Computed values

gaseous ZrCl(OMe)⁺ (doublet, cation of: chloro(methoxo)zirconium) was studied in ωB97X-D3(BJ), where its energy of zero-point vibrations equals 1.178 eV, its min. harmonic vib. freq. equals 54 cm⁻¹ and its highest ν_harm equals 3194 cm⁻¹. Within ωB97X-D3(BJ), gaseous AsOF2⁺ (singlet, cation of: difluorooxoarsenic) is found to have an energy of zero-point vibrations of 0.223 eV. Within ωB97X-D3(BJ), gaseous LuH2⁺ (singlet, cation of: lutetium dihydride) is found to have an energy of zero-point vibrations of 0.252 eV. gaseous Cu(NEt2) (name: (diethylamido)copper) was studied in ωB97X-D3(BJ), where its energy of zero-point vibrations equals 3.754 eV. Within ωB97X-D3(BJ), gaseous FeCpCl(CO)2⁻ (doublet, anion of: dicarbonylchloro(cyclopentadienyl)iron) is found to have an energy of zero-point vibrations of 2.774 eV. Within ωB97X-D3(BJ), gaseous H2S⁺ (doublet, cation of: hydrogen sulfide) is found to have an energy of zero-point vibrations of 0.402 eV. Within ωB97X-D3(BJ), gaseous Nb(OH)2⁺ (triplet, cation of: dihydroxoniobium) is found to have an energy of zero-point vibrations of 0.720 eV and a highest ν_harm of 3898 cm⁻¹. Within ωB97X-D3(BJ), gaseous CrS3⁻ (doublet, anion of: chromium trisulfide) is found to have an energy of zero-point vibrations of 0.118 eV. gaseous Al(SH) (name: (sulfanyl)aluminium) was studied in ωB97X-D3(BJ), where its energy of zero-point vibrations equals 0.228 eV. Within ωB97X-D3(BJ), gaseous [(LiH)2]⁺ (doublet, cation of: lithium hydride dimer) is found to have an energy of zero-point vibrations of 0.277 eV. Within ωB97X-D3(BJ), gaseous BMe2Cl (name: chlorodimethylborane) is found to have an energy of zero-point vibrations of 2.141 eV. gaseous AlMe(NMe2)2⁺ (doublet, cation of: bis(dimethylamido)(methyl)aluminium) was studied in ωB97X-D3(BJ), where its energy of zero-point vibrations equals 5.455 eV. Within ωB97X-D3(BJ), gaseous CrO2(OH)2⁺ (doublet, cation of: dihydroxodioxochromium) is found to have an energy of zero-point vibrations of 0.904 eV, a min. harmonic vib. freq. of 245 cm⁻¹ and a highest ν_harm of 3734 cm⁻¹. gaseous Ga(C5Me5)Me (name: methyl(pentamethylcyclopentadienyl)gallium) was studied in ωB97X-D3(BJ), where its energy of zero-point vibrations equals 7.009 eV. Within ωB97X-D3(BJ), gaseous Al(NH2)3⁺ (doublet, cation of: triamidoaluminium) is found to have an energy of zero-point vibrations of 2.071 eV. Within ωB97X-D3(BJ), gaseous ZnEt2(NHMe2)⁻ (doublet, in loosely held pieces, anion of: (dimethylamine)diethylzinc) (remark: the ion is at best metastable) is found to have an energy of zero-point vibrations of 6.022 eV. gaseous CuHCl⁻ (singlet, anion of: chlorohydridocopper) was studied in ωB97X-D3(BJ), where its energy of zero-point vibrations equals 0.182 eV. gaseous AlMe(AsH3)⁻ (doublet, anion of: (arsine)(methyl)aluminium) was studied in ωB97X-D3(BJ) (remark: more diffuse functions might bind the anion more; the ion is at best metastable), where its energy of zero-point vibrations equals 1.535 eV. gaseous SnH3(CF3)⁺ (doublet, cation of: trihydrido(trifluoromethyl)tin) was studied in ωB97X-D3(BJ), where its energy of zero-point vibrations equals 0.923 eV, its min. harmonic vib. freq. equals 108 cm⁻¹ and its highest ν_harm equals 2085 cm⁻¹. gaseous Ba(OH)2⁻ (doublet, anion of: dihydroxobarium) was studied in ωB97X-D3(BJ), where its energy of zero-point vibrations equals 0.628 eV, its min. harmonic vib. freq. equals 96 cm⁻¹ and its highest ν_harm equals 3955 cm⁻¹. Within ωB97X-D3(BJ), gaseous WMe4⁻ (doublet, anion of: tetramethyltungsten) is found to have an energy of zero-point vibrations of 3.727 eV. Within ωB97X-D3(BJ), gaseous CrOBr (name: bromooxochromium) is found to have an energy of zero-point vibrations of 0.091 eV. Within ωB97X-D3(BJ), gaseous PHMe⁺ (singlet, cation of: hydrido(methyl)phosphorus) is found to have an energy of zero-point vibrations of 1.177 eV, a min. harmonic vib. freq. of 320 cm⁻¹ and a highest ν_harm of 3212 cm⁻¹. Within ωB97X-D3(BJ), gaseous SnFBr (name: bromofluorotin) is found to have an energy of zero-point vibrations of 0.062 eV. Within ωB97X-D3(BJ), gaseous HfCl2(OMe)2⁺ (doublet, cation of: dichlorodimethoxohafnium) is found to have an energy of zero-point vibrations of 2.248 eV. gaseous Sc(NH2)⁻ (doublet, anion of: amidoscandium) was studied in ωB97X-D3(BJ), where its energy of zero-point vibrations equals 0.610 eV. gaseous NiCp(allyl) (name: (allyl)(cyclopentadienyl)nickel) was studied in ωB97X-D3(BJ), where its energy of zero-point vibrations equals 4.249 eV. gaseous ReF6⁻ (triplet, anion of: rhenium hexafluoride) was studied in ωB97X-D3(BJ), where its energy of zero-point vibrations equals 0.350 eV, its min. harmonic vib. freq. equals 139 cm⁻¹ and its highest ν_harm equals 700 cm⁻¹. Within ωB97X-D3(BJ), gaseous IrF⁺ (quartet, cation of: iridium monofluoride) is found to have an energy of zero-point vibrations of 0.043 eV and a harmonic wave number ν̃_harm of 701 cm⁻¹. gaseous ReO2Br (name: bromodioxorhenium) was studied in ωB97X-D3(BJ), where its energy of zero-point vibrations equals 0.189 eV. gaseous Zr(NH2)4⁺ (doublet, cation of: tetraamidozirconium) was studied in ωB97X-D3(BJ), where its energy of zero-point vibrations equals 2.669 eV. gaseous Hf(CH2SiMe3)Cl3⁺ (doublet, rearranged, cation of: trichloro(trimethylsilylmethyl)hafnium) was studied in ωB97X-D3(BJ), where its energy of zero-point vibrations equals 3.829 eV.